Relaxed structures from a DFT study of interstitial Be at the Ga core of the 30° Shockley partial in GaSb (F-43m)

They can include metastable forms and reference structures, such as a clean host or a free molecule. Learned potentials proposed many of the starting structures, and made any amorphous part.

The defect in the dipole's cell (BeGa288Sb288, charge -2), relaxed in r2SCAN:
577
Lattice="23.1983 -21.2788 1.0439 21.9976 21.2788 -0.9209 0 0 17.3492" pbc="T T T"
Sb 13.515 10.184 -0.392
Ga 31.069 11.064 -0.309
Sb 18.603 6.634 -0.191
Sb 26.129 6.617 -0.165
Ga 21.112 7.509 -0.158
Ga 28.622 7.499 -0.225
Sb 21.085 10.165 -0.172
Sb 28.589 10.15 -0.226
Ga 23.59 11.044 -0.167
Ga 16.04 11.055 -0.245
Sb 16.07 13.721 -0.22
Ga 26.091 14.586 -0.162
Sb 23.713 3.08 -0.073
Ga 18.673 3.979 -0.112
Ga 26.207 3.962 -0.106
Sb 23.592 13.701 -0.13
Ga 18.592 14.594 -0.141
Sb 26.119 17.241 -0.08
Sb 18.659 17.252 -0.048
Ga 21.178 18.152 -0.021
Ga 16.459 0.448 0.073
Ga 23.835 0.426 0.051
Sb 14.017 -0.486 0.174
Ga 14.037 -3.145 0.322
Ga 29.071 -3.034 0.25
Sb 34.214 -3.863 0.418
Ga 11.607 -6.825 0.508
Ga 34.208 -6.551 0.528
Sb 11.625 -4.213 0.518
Sb 9.077 -7.584 0.644
Ga 6.606 -3.132 0.778
Ga 36.758 -3.058 0.934
Sb 6.644 -0.457 0.936
Ga 4.208 0.478 1.044
Sb 44.589 -0.461 1.182
Ga 42.114 0.447 1.25
Sb 4.554 3.118 1.284
Sb 36.95 -0.405 1.447
Ga 7.11 3.984 1.351
Sb 7.177 6.647 1.465
Ga 37.316 4.055 1.616
Sb 37.348 6.693 1.657
Ga 9.715 7.505 1.683
Ga 12.253 11.104 1.75
Sb 12.363 3.038 1.842
Sb 34.827 3.222 1.821
Ga 32.343 7.567 1.803
Sb 32.336 10.204 1.832
Ga 29.966 3.946 1.941
Sb 14.807 6.633 1.867
Sb 29.885 6.608 1.923
Sb 17.31 10.175 1.937
Sb 10.362 -0.672 2.019
Sb 32.481 -0.381 1.976
Ga 14.863 3.972 1.973
Sb 22.373 6.621 2.019
Ga 17.324 7.515 1.963
Ga 24.873 7.5 2.004
Sb 24.84 10.154 1.996
Ga 27.338 11.033 1.952
Ga 19.824 11.051 1.995
Sb 19.84 13.71 2.031
Sb 27.33 13.684 1.986
Ga 27.654 0.42 2.112
Sb 19.946 3.089 2.079
Sb 27.472 3.079 2.059
Ga 22.446 3.967 2.083
Ga 22.349 14.594 2.05
Sb 22.4 17.252 2.14
Ga 24.906 18.15 2.117
Sb 25.152 -0.453 2.2
Ga 20.1 0.44 2.248
Ga 22.756 -17.267 2.339
Sb 17.612 -0.451 2.3
Ga 12.735 0.438 2.292
Sb 20.252 -18.168 2.379
Sb 22.829 -14.611 2.423
Ga 25.342 -13.723 2.431
Ga 22.832 -6.64 2.435
Sb 22.774 -3.988 2.368
Ga 17.753 -3.104 2.403
Ga 25.276 -3.104 2.364
Ga 17.844 -13.71 2.494
Sb 17.85 -11.062 2.521
Sb 25.369 -11.065 2.462
Ga 20.349 -10.178 2.469
Ga 27.886 -10.18 2.508
Sb 20.33 -7.525 2.456
Sb 27.884 -7.519 2.481
Ga 15.313 -6.663 2.545
Sb 15.273 -4.012 2.497
Sb 30.361 -3.956 2.451
Ga 32.858 -2.98 2.504
Ga 30.4 -6.617 2.562
Ga 10.335 -3.259 2.626
Sb 32.94 -11.093 2.671
Ga 12.844 -10.221 2.663
Sb 12.832 -7.58 2.699
Sb 35.475 -7.493 2.731
Ga 7.823 -6.715 2.83
Ga 34.772 0.688 2.777
Sb 7.84 -4.073 2.891
Ga 38.007 -6.651 2.982
Ga 8.098 0.456 2.997
Sb 38.063 -3.988 3.078
Ga 40.61 -3.13 3.174
Sb 3.046 -0.462 3.218
Ga 0.573 0.454 3.284
Sb 40.882 -0.473 3.404
Sb 8.42 3.072 3.505
Ga 38.425 0.417 3.557
Sb 38.529 3.101 3.738
Ga 36.106 7.557 3.848
Ga 10.99 3.881 3.938
Sb 10.99 6.574 3.883
Sb 13.516 10.183 3.946
Ga 33.591 4.152 4.007
Sb 33.588 6.764 3.972
Ga 13.508 7.503 4.01
Ga 31.086 11.056 4.025
Sb 31.182 3.085 4.138
Sb 18.596 6.628 4.148
Ga 28.634 7.502 4.098
Sb 28.597 10.156 4.106
Ga 16.037 11.062 4.094
Sb 16.06 13.73 4.123
Ga 31.299 0.405 4.237
Sb 16.152 3.089 4.184
Ga 18.665 3.97 4.229
Ga 26.209 3.964 4.219
Sb 26.139 6.619 4.168
Ga 21.107 7.506 4.18
Sb 21.086 10.164 4.165
Ga 23.591 11.047 4.169
Sb 23.603 13.705 4.205
Ga 18.582 14.597 4.203
Ga 26.106 14.592 4.173
Sb 23.718 3.083 4.258
Sb 18.639 17.256 4.302
Sb 26.155 17.252 4.253
Ga 21.157 18.151 4.324
Sb 21.402 -0.453 4.397
Sb 28.818 -0.453 4.358
Ga 16.293 0.445 4.441
Ga 23.89 0.432 4.361
Sb 23.987 -18.163 4.499
Ga 26.509 -17.264 4.508
Ga 21.511 -3.104 4.529
Ga 19.017 -17.269 4.57
Sb 19.079 -14.613 4.643
Sb 26.591 -14.607 4.601
Ga 21.58 -13.723 4.602
Sb 21.597 -11.067 4.634
Ga 24.105 -10.183 4.628
Sb 24.091 -7.527 4.612
Ga 19.075 -6.646 4.628
Ga 26.602 -6.647 4.636
Sb 19.019 -3.994 4.567
Sb 26.547 -3.993 4.556
Ga 29.055 -3.095 4.588
Sb 13.796 -0.483 4.566
Ga 29.117 -13.725 4.668
Sb 29.156 -11.06 4.688
Ga 16.602 -10.185 4.703
Sb 16.582 -7.537 4.697
Sb 34.241 -3.858 4.74
Ga 14.011 -3.127 4.663
Sb 14.115 -11.089 4.796
Ga 31.682 -10.171 4.815
Sb 31.698 -7.493 4.753
Ga 11.544 -6.651 4.855
Ga 34.216 -6.548 4.858
Sb 11.522 -3.983 4.871
Sb 9.069 -7.577 4.982
Ga 6.666 -3.144 5.107
Sb 6.909 -0.48 5.213
Ga 36.804 -3.087 5.256
Ga 4.41 0.452 5.337
Ga 34.876 0.689 5.276
Sb 44.508 -0.461 5.552
Ga 42.032 0.449 5.636
Sb 4.58 3.109 5.613
Sb 37.175 -0.466 5.719
Ga 7.123 3.977 5.673
Sb 7.187 6.643 5.79
Ga 37.336 4.065 5.928
Sb 37.358 6.7 5.996
Ga 9.722 7.502 6.015
Sb 34.866 3.205 6.088
Ga 12.252 11.105 6.086
Sb 12.325 3.023 6.195
Sb 14.796 6.621 6.21
Ga 32.348 7.569 6.176
Sb 32.336 10.206 6.184
Ga 14.842 3.953 6.32
Ga 29.93 3.981 6.298
Sb 29.876 6.635 6.269
Ga 17.316 7.507 6.301
Ga 24.876 7.499 6.337
Sb 17.308 10.17 6.271
Sb 24.839 10.152 6.332
Ga 19.824 11.047 6.332
Ga 27.337 11.026 6.288
Sb 27.325 13.676 6.329
Sb 32.701 -0.396 6.387
Sb 19.952 3.088 6.412
Sb 27.451 3.084 6.401
Ga 22.45 3.967 6.418
Sb 22.376 6.621 6.352
Sb 19.844 13.706 6.364
Ga 22.353 14.594 6.383
Ga 24.916 18.156 6.441
Ga 20.127 0.439 6.541
Ga 27.582 0.43 6.525
Sb 22.41 17.252 6.467
Sb 17.645 -0.457 6.57
Sb 25.102 -0.46 6.567
Sb 20.239 -18.166 6.723
Ga 22.746 -17.266 6.681
Sb 22.768 -3.991 6.711
Ga 17.756 -3.108 6.727
Ga 25.269 -3.111 6.707
Sb 22.823 -14.61 6.763
Ga 17.852 -13.705 6.828
Ga 25.335 -13.718 6.771
Sb 25.367 -11.062 6.799
Ga 20.35 -10.176 6.81
Ga 27.886 -10.18 6.847
Sb 20.326 -7.524 6.8
Sb 27.886 -7.519 6.818
Ga 22.829 -6.644 6.777
Sb 15.277 -4.017 6.816
Sb 30.372 -3.957 6.792
Ga 32.888 -3.026 6.842
Ga 12.576 0.428 6.789
Sb 17.852 -11.058 6.862
Ga 15.32 -6.667 6.87
Ga 30.405 -6.621 6.896
Sb 32.941 -11.096 7.008
Ga 12.845 -10.224 6.964
Sb 12.837 -7.585 6.964
Sb 35.469 -7.492 7.07
Ga 10.304 -3.254 7.149
Ga 7.816 -6.726 7.175
Ga 37.999 -6.65 7.334
Sb 7.816 -4.087 7.264
Sb 38.045 -3.986 7.445
Ga 40.586 -3.117 7.526
Sb 3.098 -0.453 7.48
Ga 7.929 0.479 7.502
Ga 0.621 0.455 7.566
Sb 10.288 -0.664 7.765
Sb 40.771 -0.454 7.799
Sb 8.383 3.089 7.86
Ga 38.288 0.48 7.961
Sb 38.505 3.139 8.089
Sb 10.982 6.579 8.225
Ga 36.101 7.568 8.184
Ga 10.97 3.89 8.288
Ga 33.627 4.018 8.303
Sb 33.617 6.671 8.305
Ga 13.502 7.506 8.348
Sb 13.515 10.186 8.282
Ga 28.62 7.502 8.448
Sb 28.589 10.152 8.448
Ga 16.039 11.055 8.43
Ga 31.072 11.061 8.363
Ga 31.377 0.473 8.533
Sb 16.173 3.085 8.517
Sb 31.167 3.117 8.475
Sb 18.604 6.634 8.483
Sb 26.127 6.619 8.509
Ga 21.114 7.508 8.517
Sb 21.086 10.164 8.503
Ga 23.591 11.043 8.507
Sb 16.069 13.721 8.457
Sb 23.592 13.7 8.544
Ga 18.59 14.596 8.534
Ga 26.092 14.583 8.512
Sb 23.708 3.08 8.601
Ga 18.674 3.979 8.563
Ga 26.199 3.966 8.567
Sb 26.12 17.239 8.594
Sb 18.656 17.255 8.627
Sb 21.342 -0.454 8.749
Sb 28.892 -0.45 8.677
Ga 16.462 0.448 8.748
Ga 23.832 0.427 8.721
Ga 21.176 18.153 8.654
Sb 23.997 -18.163 8.828
Ga 26.518 -17.266 8.835
Sb 14.019 -0.486 8.849
Ga 19.01 -17.268 8.915
Sb 26.595 -14.609 8.93
Ga 21.577 -13.724 8.943
Sb 24.096 -7.527 8.949
Sb 19.004 -3.99 8.907
Sb 26.552 -3.989 8.893
Ga 21.498 -3.105 8.869
Ga 29.062 -3.098 8.927
Sb 19.074 -14.611 8.985
Ga 29.124 -13.737 9
Sb 21.6 -11.068 8.972
Sb 29.155 -11.07 9.024
Ga 16.59 -10.186 9.042
Ga 24.107 -10.183 8.968
Sb 16.566 -7.536 9.038
Ga 19.061 -6.643 8.968
Ga 26.607 -6.645 8.973
Ga 14.038 -3.145 8.996
Sb 14.092 -11.063 9.135
Sb 31.69 -7.5 9.095
Sb 34.226 -3.878 9.098
Ga 31.679 -10.178 9.152
Ga 11.607 -6.825 9.182
Ga 34.209 -6.562 9.204
Sb 11.625 -4.213 9.192
Sb 9.078 -7.587 9.317
Ga 6.606 -3.132 9.452
Ga 36.767 -3.048 9.612
Sb 6.644 -0.458 9.611
Ga 4.208 0.478 9.719
Sb 44.585 -0.46 9.86
Ga 42.108 0.444 9.932
Sb 4.554 3.118 9.96
Ga 7.11 3.984 10.026
Sb 36.94 -0.4 10.091
Sb 7.176 6.646 10.14
Ga 37.31 4.057 10.296
Sb 37.348 6.695 10.333
Ga 9.715 7.503 10.357
Ga 12.253 11.103 10.426
Sb 12.364 3.038 10.516
Sb 34.825 3.224 10.497
Sb 14.808 6.633 10.541
Ga 32.353 7.563 10.477
Sb 32.337 10.202 10.506
Ga 14.864 3.972 10.647
Sb 29.88 6.633 10.608
Ga 17.325 7.514 10.638
Sb 17.311 10.175 10.611
Ga 27.34 11.03 10.63
Sb 10.363 -0.672 10.693
Sb 27.457 3.084 10.738
Ga 29.937 3.979 10.671
Sb 22.374 6.62 10.694
Ga 24.874 7.5 10.683
Sb 24.841 10.154 10.672
Ga 19.825 11.05 10.67
Sb 19.841 13.709 10.704
Sb 27.331 13.682 10.662
Ga 22.349 14.594 10.725
Sb 32.504 -0.44 10.775
Ga 27.613 0.43 10.838
Sb 19.947 3.088 10.755
Ga 22.448 3.966 10.763
Sb 22.401 17.251 10.814
Ga 24.906 18.149 10.791
Sb 25.124 -0.458 10.884
Ga 20.105 0.44 10.926
Ga 22.754 -17.268 11.015
Sb 22.77 -3.99 11.044
Ga 25.272 -3.11 11.045
Sb 17.616 -0.451 10.976
Ga 12.736 0.438 10.966
Sb 20.25 -18.169 11.056
Sb 22.827 -14.613 11.099
Ga 25.34 -13.727 11.107
Sb 25.366 -11.07 11.138
Ga 20.348 -10.178 11.145
Sb 20.328 -7.526 11.131
Ga 22.83 -6.643 11.111
Sb 30.346 -3.978 11.14
Ga 17.754 -3.104 11.079
Ga 17.843 -13.709 11.169
Sb 17.85 -11.061 11.197
Ga 27.882 -10.188 11.183
Sb 27.876 -7.529 11.158
Ga 15.314 -6.663 11.22
Ga 30.391 -6.637 11.239
Sb 15.273 -4.011 11.172
Ga 32.854 -3.055 11.194
Sb 32.94 -11.095 11.347
Ga 12.844 -10.22 11.339
Ga 10.336 -3.259 11.3
Ga 34.794 0.701 11.278
Sb 12.832 -7.579 11.375
Sb 35.474 -7.494 11.411
Ga 7.824 -6.716 11.503
Sb 7.841 -4.074 11.565
Ga 38.006 -6.652 11.66
Ga 8.099 0.456 11.671
Sb 38.061 -3.99 11.756
Ga 40.607 -3.128 11.85
Sb 3.046 -0.462 11.893
Ga 0.574 0.453 11.959
Sb 40.865 -0.471 12.084
Ga 38.394 0.396 12.206
Sb 8.421 3.072 12.18
Sb 38.524 3.086 12.411
Ga 36.103 7.558 12.522
Ga 10.991 3.881 12.612
Ga 33.599 4.16 12.65
Sb 10.991 6.573 12.557
Sb 13.516 10.182 12.622
Sb 33.585 6.771 12.657
Ga 13.509 7.502 12.684
Ga 31.086 11.056 12.698
Sb 31.186 3.094 12.828
Sb 18.597 6.627 12.823
Sb 26.139 6.619 12.847
Ga 28.634 7.503 12.794
Sb 21.086 10.163 12.839
Sb 28.597 10.157 12.788
Ga 23.592 11.046 12.845
Ga 16.037 11.061 12.769
Sb 16.06 13.728 12.798
Ga 26.106 14.592 12.848
Ga 31.261 0.416 12.949
Sb 16.153 3.089 12.858
Sb 23.719 3.082 12.939
Ga 18.666 3.969 12.905
Ga 26.21 3.964 12.913
Ga 21.107 7.505 12.856
Sb 23.603 13.705 12.879
Ga 18.583 14.595 12.877
Sb 26.156 17.251 12.927
Sb 18.641 17.252 12.974
Ga 21.157 18.15 12.998
Sb 21.403 -0.453 13.081
Sb 28.793 -0.453 13.062
Ga 16.294 0.445 13.116
Ga 23.892 0.432 13.059
Sb 23.986 -18.164 13.174
Ga 19.009 -17.273 13.244
Ga 26.509 -17.265 13.183
Sb 19.019 -3.994 13.243
Sb 26.543 -3.995 13.236
Ga 21.511 -3.104 13.207
Sb 13.797 -0.483 13.24
Sb 19.076 -14.616 13.318
Sb 26.591 -14.608 13.277
Ga 21.577 -13.725 13.277
Ga 29.117 -13.727 13.343
Sb 21.595 -11.069 13.309
Ga 24.103 -10.184 13.304
Sb 24.088 -7.529 13.288
Ga 19.075 -6.646 13.304
Ga 26.599 -6.649 13.313
Ga 14.011 -3.127 13.338
Ga 29.049 -3.096 13.277
Sb 29.155 -11.062 13.364
Ga 16.602 -10.184 13.378
Sb 16.582 -7.537 13.372
Sb 31.695 -7.497 13.432
Sb 34.234 -3.865 13.437
Sb 14.115 -11.088 13.472
Ga 31.681 -10.174 13.49
Ga 11.544 -6.65 13.53
Ga 34.212 -6.551 13.54
Sb 11.522 -3.982 13.546
Sb 9.07 -7.576 13.656
Ga 6.666 -3.144 13.781
Ga 34.798 0.673 13.791
Ga 36.799 -3.078 13.929
Sb 6.91 -0.48 13.888
Ga 4.411 0.452 14.011
Sb 44.506 -0.461 14.226
Ga 42.03 0.448 14.304
Sb 4.582 3.109 14.287
Ga 7.125 3.977 14.347
Sb 37.118 -0.449 14.388
Sb 7.188 6.643 14.466
Ga 37.326 4.049 14.595
Sb 37.352 6.688 14.667
Ga 9.722 7.503 14.69
Sb 34.849 3.194 14.76
Ga 12.253 11.105 14.762
Sb 12.325 3.023 14.869
Sb 14.796 6.62 14.884
Ga 32.337 7.579 14.851
Sb 17.309 10.169 14.946
Sb 32.334 10.213 14.861
Ga 14.842 3.952 14.994
Ga 29.96 3.952 15.023
Sb 22.375 6.621 15.029
Sb 29.88 6.613 14.956
Ga 17.316 7.507 14.976
Ga 24.876 7.499 15.016
Sb 24.839 10.152 15.008
Ga 19.824 11.046 15.006
Ga 27.336 11.029 14.967
Sb 19.845 13.705 15.038
Sb 27.324 13.678 15.005
Sb 32.624 -0.326 15.15
Sb 19.952 3.088 15.089
Sb 27.466 3.077 15.083
Ga 22.451 3.967 15.098
Ga 22.354 14.594 15.057
Sb 22.411 17.251 15.141
Ga 24.917 18.156 15.115
Sb 17.644 -0.457 15.246
Ga 20.125 0.439 15.221
Sb 25.122 -0.455 15.259
Ga 27.613 0.421 15.267
Sb 20.236 -18.167 15.396
Ga 22.745 -17.266 15.356
Sb 22.822 -14.61 15.437
Ga 25.334 -13.717 15.446
Sb 22.77 -3.99 15.388
Ga 17.756 -3.109 15.402
Ga 25.27 -3.106 15.39
Ga 17.845 -13.711 15.502
Sb 17.85 -11.062 15.537
Sb 25.368 -11.06 15.474
Ga 20.348 -10.178 15.486
Ga 27.886 -10.176 15.523
Sb 20.326 -7.526 15.476
Sb 27.888 -7.514 15.494
Ga 15.319 -6.667 15.545
Ga 22.828 -6.643 15.454
Sb 15.277 -4.017 15.491
Sb 30.374 -3.946 15.476
Ga 32.877 -2.971 15.513
Ga 12.575 0.428 15.463
Ga 12.844 -10.224 15.64
Sb 12.836 -7.585 15.64
Ga 30.405 -6.609 15.571
Sb 32.941 -11.096 15.684
Sb 35.469 -7.492 15.749
Ga 7.816 -6.725 15.849
Ga 10.304 -3.253 15.824
Sb 7.816 -4.087 15.939
Ga 37.999 -6.648 16.007
Sb 38.044 -3.982 16.114
Ga 40.588 -3.126 16.198
Sb 3.099 -0.453 16.153
Ga 0.623 0.455 16.237
Ga 7.929 0.479 16.176
Sb 10.288 -0.664 16.44
Sb 40.776 -0.462 16.468
Sb 8.383 3.09 16.535
Ga 38.294 0.467 16.625
Sb 38.499 3.131 16.759
Sb 10.982 6.579 16.9
Ga 36.101 7.563 16.856
Ga 34.703 0.89 17.05
Ga 10.97 3.89 16.962
Ga 33.562 4.04 16.98
Sb 33.609 6.687 16.979
Ga 13.503 7.505 17.022
Sb 31.184 2.947 17.148
Be 31.377 0.479 17.217
Sb 16.172 3.085 17.192
Sb 21.345 -0.453 17.426
Sb 29.062 -0.385 17.356
Sb 23.998 -18.163 17.502
Ga 26.519 -17.265 17.509
Ga 21.498 -3.104 17.544
Ga 19.008 -17.271 17.589
Sb 26.596 -14.608 17.605
Ga 21.577 -13.723 17.617
Sb 21.602 -11.066 17.647
Ga 24.11 -10.177 17.643
Sb 24.103 -7.519 17.624
Ga 19.06 -6.644 17.643
Ga 26.615 -6.627 17.647
Sb 19.004 -3.991 17.582
Sb 26.572 -3.97 17.568
Sb 19.073 -14.613 17.658
Ga 29.124 -13.735 17.674
Sb 29.157 -11.066 17.699
Ga 16.589 -10.187 17.716
Sb 16.566 -7.537 17.713
Sb 14.091 -11.067 17.809
Ga 31.68 -10.172 17.826
Sb 31.691 -7.494 17.768
